{"formula": "TiCoCu2", "sg": "Pmmm", "case": "under uniaxial strain of -0.75% in the [100] direction", "xc": "PBE", "longest Co–neighbour distance in the first coordination sphere [angstrom]": 2.638, "strain averaged over the two transverse directions [%]": 0.228}
{"formula": "tellurium", "sg": "Pm-3m", "case": "external pressure of 4 GPa", "xc": "PBEsol", "lattice constant a [angstrom]": 3.080, "crystal density [g cm⁻³]": 7.250, "average nearest-neighbor distance [angstrom]": 3.080, "shortest Te nearest-neighbor distance [angstrom]": 3.080, "experimental value": "Te (metallic, P3121) at ambient pressure: density = 6.25 g/cm³ (293 K)"}